Task: estimate the r2SCAN-D4/SMD//B3LYP-D4 result for the aqueous cleavage of the Ge-O bond of GeF3-OSi(OH)3 (a cluster model of a silicate of Ge) by H3PO4 (3 further explicit waters, etchant at 1 mol/L, associative path) (remark: this method missed its lab check; no saddle was found, so a constrained structure stands in for it).
Answer: Gibbs free energy of the first transition state (Ge-O bond formation) relative to the separated reactants at 25 °C 5.5 kJ/mol

Task: estimate the r2SCAN ΔSCF on r2SCAN+rVV10 geometries result for an F atom (bonded to P; accepting 2 H bonds from O; one of 4 alike) of intact adsorbed PF5 on hydroxylated α-Al2O3 (0001) facet with bridge-bonded OH at a surface concentration of 15.3/nm² (0.73 nm⁻² coverage) (remark: not checked against measurements; at best metastable, as a reacted form is lower; a bond of the surface opens).
Answer: F 1s chemical shift referenced to gas-phase PF5, mean of 5 F bonded to P -3.94 eV, initial-state effect on the fluorine 1s binding-energy shift with respect to F bound to P in gas-phase PF5, an average over 5 such atoms -2.51 eV and CLS_FS of F 1s with respect to F bonded to P in gaseous PF5, a mean over 5 such atoms -1.43 eV

Q: What does HISS give for a strontium substitutional on hafnium (Sr_Hf) in HfZrO4 (hafnium zirconium oxide) [Pc] (net spin moment: 1 μB for charge -1, 0 μB for charge -2) (remark: one charge is never the lowest (negative U))?
A: The ΔQ (-1/-2) is 3.25 amu^½ Å and the max. atomic displacement, -1/-2 is 0.29 Å.

Task: estimate the B3LYP-D4/C-PCM result for the third transition state in the aqueous cleavage of the Ge-O bond of Ge(OH)F2-OSiH3 (a cluster model of SiGe's oxide) by OH⁻ (3 further explicit waters, etchant at 1 mol/L, associative path; at this point: Ge-O forms).
Answer: Ge-O bond distance (bond to the leaving group) 1.807 Å, unsigned wavenumber of the imaginary mode 77 cm-1, length of the forming Ge–O bond 2.733 Å and angle between the incoming and leaving groups at the reaction center 179 degrees